DFT results

Task: estimate the r²SCAN result for tetragonal Na4SnS4 (space group P-421c, no. 114).
Answer: cell volume per atom 23.7 Å^3/atom

Task: estimate the r²SCAN result for hexagonal LaSi2 (space group P6/mmm, no. 191).
Answer: cell volume per atom 21.7 Å^3/atom

Q: What does r²SCAN give for rhombohedral NiPtO3 (space group R-3, no. 148)?
A: The cell volume per atom is 10.5 Å^3/atom.

Task: estimate the r2SCAN+rVV10 result for orthorhombic RbTaS3 (space group Pna21, no. 33).
Answer: cell volume per atom 25.9 Å^3/atom

Task: estimate the r²SCAN result for trigonal Co2AlGeSi (space group P3m1, no. 156).
Answer: cell volume per atom 12.6 Å^3/atom

Q: What does GGA-PBE give for orthorhombic ordered Cs0.2Li0.8Cl (space group Pmmn, no. 59)?
A: The cell volume per atom is 23.1 Å^3/atom.

Task: estimate the r²SCAN result for hexagonal RbRh3Pb2 (space group P6/mmm, no. 191).
Answer: cell volume per atom 22.2 Å^3/atom

Q: What does GGA-PBE give for Y2MgFeO6 (space group P21/c)?
A: The cell volume per atom is 11.0 Å^3/atom.

Q: What does r2SCAN+D4 give for tetragonal Th2ZnH4 (space group I4/mcm, no. 140)?
A: The cell volume per atom is 13.2 Å^3/atom.

Q: What does r²SCAN give for hexagonal Sr2Pd3Au3Ga4 (space group P6/mmm, no. 191)?
A: The cell volume per atom is 19.6 Å^3/atom.

Q: What does r²SCAN give for cubic Cs2TlInF6 (space group Fm-3m, no. 225)?
A: The cell volume per atom is 21.1 Å^3/atom.

Q: What does r²SCAN give for V2Re3Ru2Al3 (space group R-3m) (no spin)?
A: The cell volume per atom is 13.7 Å^3/atom.